Computed values

Formula, Space group, Case, Functional, Remark, Formation enthalpy [eV]
Sr3Ag2, R-3, "neutral Sr vacancy (14-fold site), 30-atom cell, Ag-rich", vdW-DF-C09, doubtful: it includes the strain energy of another functional's geometry, 1.70
Ti3C2O, C2/m, "neutral Ti vacancy (site 2 of 2), 36-atom cell, from the pure elements", rev-vdW-DF2, doubtful: it includes the strain energy of another functional's geometry, 5.03
VIrO5, "C2/c, monoclinic", "neutral vanadium vacancy, pure-element reservoirs, 28-atom supercell", DFT (PBEsol), -, 10.17
Sc8Se3S4, "C2/m, monoclinic", "neutral Se self-interstitial, pure-element reservoirs, 30-atom supercell", PET-OMAD-S (machine-learned potential), -, -3.51
MgCoNi2C, "P4/mmm, tetragonal", "neutral Co vacancy, pure-element reservoirs, 30-atom supercell", DFT (PBEsol), -, 1.11
Ga8TeSe4S3, P3m1, "neutral Se vacancy (site 2 of 4), 48-atom cell, from the pure elements", MACE-MPA-0 (machine-learned potential), doubtful: it includes the strain energy of another functional's geometry, 2.38
Cd3Hg2S4Te, "Imm2, orthorhombic", "neutral Hg vacancy (next to 4 S), pure-element reservoirs, 30-atom supercell", DFT-LDA, doubtful: it includes the strain energy of another functional's geometry, 3.09
Zn5S2SeTe2, "I-4m2, tetragonal", "neutral Se self-interstitial, pure-element reservoirs, 30-atom supercell", r²SCAN+D4, -, 1.72